Simulation summary

With r²SCAN, we obtain for a vacancy of Hf in HfZrO4 in Pc (polar orthorhombic phase, Hf and Zr in alternate (001) planes, charge -2) a Q_Zr (Bader, single atom at r = 3.3 Å from the defect centre) of 2.66 e, a Zr Bader charge averaged over 3 atoms located 3.4 Å from the center of the defect of 2.66 e, a Hf Bader charge averaged over 2 atoms located 3.5 Å from the center of the defect of 2.65 e, an O Bader charge averaged over 2 atoms located 3.6 Å from the center of the defect of -1.31 e and a Q_Hf (Bader, single atom at r = 3.9 Å from the defect centre) of 2.61 e.

With rev-vdW-DF2, we obtain for substitutional tungsten on the sulfur sublattice of a suspended 2H-WS2 monolayer at 2% compressive biaxial strain a most stable charge state for EF at midgap of 0.00 e.

With optB88-vdW//r2SCAN+rVV10, we obtain for the reaction PH3 → PH2* + H* (with the H going to the surface's O) on amorphous Al2O3 with 7.2 OH per nm² (1.11 nm² cell) (remark: not checked against measurements; one patch of a glass that a learned potential made; other bonds change too; the slab has a lower form) an energy of the adsorbed products relative to the separated reactants of 0.09 eV.

With r²SCAN, we obtain for a Zn atom (neighbours O at 1.91, 1.94 and 1.94 Å; nearest metal In at 2.99 Å; 2.21 Å from the defect) at an O vacancy (charge +1; the missing O was bonded to 2 In and 2 Zn; nearest metals In at 1.7 Å, Zn at 2.2 Å, Zn at 2.5 Å, In at 2.6 Å and Zn at 2.9 Å) in amorphous ternary oxide containing indium and zinc in a mole ratio of 1 to 2 (remark: not checked against measurements; a learned potential made the glass; it may ionize in a larger cell; the isotropic part lacks core polarization; this form is never the stable one in HSE06) an isotropic value of the ⁶⁷Zn hyperfine A tensor of 52.7 MHz, a ⁶⁷Zn hyperfine coupling Axx (smallest-magnitude principal value) of 44.3 MHz, an intermediate-magnitude principal value of the ⁶⁷Zn hyperfine tensor of 48.2 MHz and a largest-magnitude principal value of the ⁶⁷Zn hyperfine tensor of 65.5 MHz.

With harmonic transition-state theory on rev-vdW-DF2, we obtain for the reaction Ru(EtCp)(dmpd)* + O* → Ru(dmpd)* + cyclo[C(CH2CH3)(O)CHCHCHCH]* on Ru(0001) precovered with 5.0 O per nm² (1.59 nm² cell, dmpd: 2,4-dimethylpentadienyl) (remark: this method missed its lab check on clean surfaces' barriers; a lower path, on which other bonds change too, may exist; DFT didn't follow the whole path; may be too fast, as any rise to the separated fragments isn't counted) a log10 of the forward rate constant in s⁻¹ at 200 °C, per site at unit coverages of -8.0, a log10 of the forward rate constant in s⁻¹ at 300 °C, per site at unit coverages of -4.3 and a log10 of the forward rate constant in s⁻¹ at 400 °C, per site at unit coverages of -1.7.

With r2SCAN-D4//ωB97X-D3(BJ), we obtain for gaseous Rh(OMe) (name: methoxorhodium) (remark: not checked against measurements; a ground state's spin is unsure; not a one-electron transition, so may not be a spectrum's first strong band) a VDE (anion) of 1.21 eV.

With r2SCAN ΔSCF on r2SCAN+rVV10 geometries, we obtain for an O atom (bonded to C and Ge; O-C 1.41 Å, O-Ge 1.85 Å) of gaseous bis(1-dimethylamino-2-methyl-2-propoxo)germanium (Ge(dmamp)2) (isolated, in vacuum) an O 1s ionization potential (IP, relative to vacuum, aligned to one experimental line) of 535.55 eV, an O 1s binding energy shift relative to O bonded to 2 H in gas-phase H2O of -4.34 eV, an initial-state contribution to the oxygen 1s chemical shift from oxygen with 2 bonded hydrogen neighbours in H2O vapour of -1.65 eV and a final-state contribution to the O 1s core-level shift relative to O bonded to 2 H in gas-phase H2O of -2.69 eV.

Calculations on interstitial vanadium in diamond-cubic germanium in Fd-3m, cubic (N↑ − N↓ equivalent to 3 μB at q = +2 and 4 μB at q = +1) with HSE (remark: such barriers missed their lab check, and real ones can be far lower) yield a classical activation energy for hole capture at charge +1, from the CC diagram of 1.38 eV and a Marcus barrier height for hole trapping at the defect with charge +1 of 1.36 eV.

With r²SCAN, we obtain for an additional F atom in a-TiN (most stable position in a single cell, titanium neighbors at 2.06, 2.12 and 2.20 Å) (remark: a learned potential made the glass) a net Bader charge of the fluorine atom of -0.82 e, an approximate partial volume of F of 5.3 Å3 and a maximum host-atom displacement d_max (found for titanium) of 1.15 Å.

Calculations on a Ga atom (bonded to 4 O; 3.23 Å from the defect) at an O vacancy (charge +2; the missing O was bonded to 1 Ga and 2 Zn; nearest metals Zn at 2.0 Å, Ga at 2.0 Å, Zn at 2.5 Å, Zn at 3.2 Å and Ga at 3.2 Å) in amorphous Ga-Zn oxide (Ga:Zn = 1:5) with r²SCAN (remark: such values missed their lab check; a learned potential made the glass) yield a C_Q(⁷¹Ga) of 26.0 MHz and a ηQ of 0.58.

With scalar-relativistic MP2, we obtain for the Mn–Ta pair (neutral atoms, isolated) (lowest state found, E(AB) − E(A) − E(B)) (remark: not checked against measurements; lacks spin-orbit coupling, which matters here) a pair potential V(r) at r = 1 Å of 112.9 eV.

Calculations on a Ga atom (neighbours O at 1.82, 1.90, 1.93 and 2.16 Å; H at 1.79 Å; nearest metal Zn at 2.99 Å; 1.79 Å from the defect) at an O vacancy holding one H (charge +1; as H on metal; the missing O was bonded to 1 In, 2 Ga and 1 Zn; nearest metals Ga at 1.9 Å, Zn at 2.1 Å, In at 2.3 Å, Ga at 2.5 Å and Ga at 2.9 Å) in am-InGaZnO4 with LAK ΔSCF on r2SCAN geometries (remark: not checked against measurements; a learned potential made the glass; without the cell's charged background, about 0.2 eV higher per unit of positive charge) yield a Ga 2p core-level binding energy shift relative to the Ga average in the defect-free film of 0.21 eV.

Calculations on As incorporated on the N sublattice (AsN) in h-boron nitride in P6_3/mmc, hexagonal with HSE (remark: the host's gap may be too narrow) yield a (+/0) CTL above the VBM of 0.60 eV, a donor ionization energy (+/0) of 4.91 eV, an acceptor ionization energy (0/-) of 4.98 eV and a (0/-) CTL below the CBM of 0.53 eV.

With ωB97M-V//ωB97X-D3(BJ), we obtain for gaseous HfEt(NMe2) (name: (dimethylamido)(ethyl)hafnium) (remark: the spin-orbit correction may lower a closed shell slightly too much) a cation relaxation energy (E_rearranged − E_neutral geometry) of -0.36 eV.

Calculations on a single Cu adatom at an A step (with a square microfacet) of fcc Co(111) with transition-state theory on r2SCAN+rVV10 with RPBE's prefactor (remark: this method missed its lab check on barriers; the prefactor is assumed, and may be tenfold off) yield an exchange rate per path for step descent at 25 °C of 15000 s⁻¹, an exchange rate per path for step descent at 100 °C of 610000 s⁻¹, an exchange rate per path for step descent at 250 °C of 4.2e+07 s⁻¹ and an exchange rate per path for step descent at 400 °C of 4.4e+08 s⁻¹.

With r2SCAN ΔSCF on r2SCAN+rVV10 geometries, we obtain for a C atom (in C4F5; bonded to 2 F and C, and to O of the surface) of reacted hexafluorobutadiene (split into C4F5 (on Hf and O) and F (on Hf)) on bare m-HfO2(-111) surface (adsorbed at a surface density of 0.76 × 10¹⁴ per cm²) (remark: its lab check passed, but had no case like this; other products may be lower) a C 1s binding energy (referenced to the vacuum level of the adsorbate-free surface, calibrated to one measured line) of 296.57 eV.

With HSE06 on r2SCAN+rVV10 geometries, we obtain for wurtzite AlN doped with Sc (50% of all cation sites), with the dopants restricted to alternating c-planes (variable-cell relaxation to zero stress, Al24Sc24N48 supercell) (remark: this method missed its lab check) a theoretical E_gap (counting any defect levels) of 4.5 eV.

With r2SCAN+rVV10, we obtain for the reaction O-H* + InMe3 → O-InMe2* + CH4 (first ligand exchange) on hydroxylated monoclinic ZrO2(-111), with 4.5 bridging OH per nm² (periodic cell with a 1.33 nm² cross section) (remark: this method missed its lab check on barriers) an activation energy Ea measured from the adsorbed state of 0.81 eV, a ΔE‡ relative to separated reactants of -0.59 eV, a ΔE‡_rev (adsorbed products → TS) of 1.77 eV and an overall kinetic barrier (largest E_later − E_earlier over all pairs of states, counting desorption) of 0.81 eV.

With rev-vdW-DF2, we obtain for atomic O on the Si-terminated TaSi2(10-12) surface (1.0 O atoms/nm², most stable site) a height h of O above the top atoms of the bare surface of -0.10 Å, a nearest-neighbor O–Si distance of 1.74 Å, a nearest-neighbor O–Ta distance of 2.11 Å and a net Bader charge of O of -1.38 e.

Calculations on an interstitial O2 molecule in amorphous In-Ga-Zn oxide (In:Ga:Zn = 2:1:3) (at a site beside a void where it rests at charge 0 as a triplet O2 molecule, with O bonded to Zn at 2.32 Å, and O bonded to Zn at 2.35 Å, Fermi level at the conduction band minimum, against O2 gas) with HSE06 (relaxed in HSE06) (remark: a learned potential made the glass; not checked against measurements, and a related check on crystals missed; without dispersion; one site in one model) yield an E_f (q = -1) of 1.09 eV and an E_f (q = -2) of 0.18 eV.

Calculations on 3C-SiC:P (F-43m, 0.926% of C sites, [P] = 4.5×10²⁰ cm⁻³) (periodic neutral impurities, r2SCAN lattice of the undoped host, spin-orbit coupling neglected) with LAK on r2SCAN geometries (remark: the same calculation in HSE06 missed its lab check) yield an EF − EV of 2.364 eV, an electron optical effective mass of 0.336 m_0 and a bare free-carrier plasmon energy of 1.36 eV.

Calculations on an O atom (bonded to 1 Ga and 2 Zn; 1.73 Å from the defect) at interstitial H (charge +1; as a hydroxyl; nearest metals Ga at 2.4 Å, Ga at 2.6 Å, Zn at 2.6 Å, Zn at 2.6 Å and Zn at 2.6 Å) in amorphous ternary oxide containing gallium and zinc in a mole ratio of 1 to 1 with HSE06 on r2SCAN geometries (remark: such values missed their lab check; a learned potential made the glass; includes a lasting rearrangement of the glass) yield a C_Q(¹⁷O) of 4.08 MHz.

Calculations on the reaction NH3(g) → NH2* + H* (dissociative adsorption; NH2 goes to the Ga atom and H to the N atom) at two bonded surface atoms (bare Ga and bare N) on clean (10-10) face of Al0.25Ga0.75N (1.29 nm² slab cell) with ωB97M-V//r2SCAN+rVV10 (remark: r2SCAN+rVV10 missed its lab check on barriers; one random arrangement of the alloy; the adsorbed state is at another site) yield an Ea from the adsorbed state of 1.24 eV.

Calculations on the Nb(CH3O)* ⟶ Nb* + CH3O* dissociation on the Si-terminated (10-12) facet of NbSi2 with rev-vdW-DF2 (remark: this method puts whole depositions too far uphill; the surface itself rearranges) yield a reaction energy for separately adsorbed reactants and products of 0.53 eV.

Calculations on layered hexagonal (held flat) AlN with Ca on 8.33% of the cation sites and O on 8.33% of the anion sites (stress-free, one quasi-random Al44Ca4N44O4 cell) with r2SCAN+rVV10 yield a mean Bader net atomic charge on aluminum of 2.52 e, a mean Bader net atomic charge on calcium of 1.42 e, a mean Bader net atomic charge on nitrogen of -2.49 e and a mean Bader net atomic charge on oxygen of -1.73 e.

With LAK on r2SCAN geometries, we obtain for an O atom (bonded to 3 In and 1 Ga; to 4 In without the defect; 2.92 Å from the defect) at an O vacancy holding one H (charge +1; as H on metal; the missing O was bonded to 1 In, 1 Ga and 1 Zn; nearest metals Zn at 1.7 Å, In at 2.1 Å, Ga at 2.5 Å, Ga at 3.0 Å and Zn at 3.6 Å) in amorphous phase of In-Ga-Zn-O with 2:1:1 cation stoichiometry (remark: such values missed their lab check; a learned potential made the glass; includes a lasting rearrangement of the glass) a C_Q(¹⁷O) of 3.43 MHz.

Calculations on the peroxide state of self-trapped holes (charge +2) in amorphous In-Ga oxide with cation ratio In:Ga = 1:2 (residing within a few Å of an O atom with states at the top of the valence band, original first shell: 1 Ga at 1.87 Å, 2 In at 2.02 and 2.05 Å) with r²SCAN (remark: a learned potential made the glass; not checked against measurements, and a related check on crystals missed; one site in one model) yield a (2+/0) CTL below the CBM of 1.32 eV and a (2+/0) CTL above the VBM of 0.40 eV.

With r2SCAN + a Boltzmann size-effect model, we obtain for CaCu5-type SrCu5 in P6/mmm, hexagonal (single-crystalline, (10-11) top surface, I ∥ [-12-10], specularity parameter p = 0 at all surfaces) (remark: not checked against measurements; its bulk resistivity comes from a calculation that missed its lab check) an electrical resistivity as a 5 nm thin film at 295 K of 26.8 uOhm cm, an electrical resistivity as a 10 nm thin film at 295 K of 20.4 uOhm cm and an electrical resistivity as a 20 nm thin film at 295 K of 16.9 uOhm cm.

Calculations on an N atom (bonded to 3 H, and to Ti of the surface) of intact adsorbed NH3 on bare TiN(100) (coverage 0.86 per nm²) with r2SCAN ΔSCF on r2SCAN+rVV10 geometries (remark: its lab check passed, but had no case like this) yield a binding energy of the N 1s photoemission line (zero at the Fermi level, calibrated using one measured line) of 400.80 eV, a N 1s relative binding energy (substrate line set to zero) of 3.59 eV, an initial-state component of the N 1s binding energy shift with respect to the substrate line of 1.84 eV and a N 1s core-level shift from the substrate line (final-state part only) of 1.75 eV.

With r2SCAN+rVV10, we obtain for restructured pre-fluorinated w-ZnO(10-10) carrying F, after O-to-F exchange of 1.5 O nm⁻² at 2 F per O removed (lateral cell area of 1.34 nm²) (remark: a rebuilt layer, which a real surface needn't reach; from a provisional projection) a bond-averaged F–Zn ICOHP for added F with 3-fold Zn coordination and at least one bonded Zn more than 0.6 Å above it of -1.10 eV and a mean F–Zn bond index ICOBI for added F located more than 0.6 Å below the topmost of its 3 bonded Zn of 0.11.

With r²SCAN, we obtain for a Zn atom (bonded to 3 O; to 4 O without the defect; 2.01 Å from the defect) at an O vacancy (charge 0; the missing O was bonded to 1 Ga and 2 Zn; nearest metals Ga at 1.5 Å, Zn at 1.6 Å, Zn at 2.0 Å, Ga at 3.1 Å and Zn at 3.6 Å) in amorphous Ga-Zn oxide (Ga:Zn = 1:2) (remark: such values missed their lab check; a learned potential made the glass) an electric quadrupole interaction constant C_Q(⁶⁷Zn) of 28.4 MHz and a ηQ of 0.45.

With HSE06 on r2SCAN+rVV10 geometries, we obtain for AlN in the flat-layer P6_3/mmc-type hexagonal structure (planarity imposed), 8.33% of cation sites occupied by Lu (epitaxially strained to the (0001) plane of the wurtzite phase at -1% biaxial strain, single Al44Lu4N48 SQS) (remark: not checked against measurements) a ΔEv (Ev minus that of the wurtzite film, anion-referenced) of 1.43 eV and a conduction-band edge referenced to that of the wurtzite film, with anion-site alignment of 0.20 eV.